- aqueous [SiO2(C2H5O2)(OH)]²⁻, tetrahedral, singlet, ligand bound by 1 alcohol O, protonated at alcohol O; ligand, in any protonation state: ethylene glycol: B3LYP-D4/C-PCM with 12 explicit outer waters mean bond length from Si to the ligand's alcohol O 1.694 Å, Si–oxo bond length (avg.) 1.605 Å, mean Si–OH bond distance 1.665 Å, count of donated hydrogen bonds to outer-sphere water 1, no. of H-bonds accepted from outer H₂O 9
- [Si(C6H6O7)(OH)2(H2O)](aq), trigonal bipyramidal, singlet, ligand bound by 1 alcohol O and 1 carboxyl O, protonated at carboxyl O ×2; ligand, in any protonation state: citrate: B3LYP-D4/C-PCM with 12 explicit outer waters mean bond length from Si to the ligand's alcohol O 1.677 Å, mean silicon–carboxyl oxygen bond length 1.844 Å, mean Si–OH bond distance 1.657 Å, average Si–OH₂ bond length 1.806 Å, count of donated hydrogen bonds to outer-sphere water 6, no. of H-bonds accepted from outer H₂O 7